{"formula": "S at the Σ11 (113)[1-10] symmetric tilt grain boundary in fcc Ir", "case": "substituting on the most open Ir site, one solute atom per 0.86 nm²", "xc": "r²SCAN", "remark": "this method missed its lab check", "impurity segregation energy with respect to the substitutional position in bulk Ir (negative = attractive) [eV]": -0.48}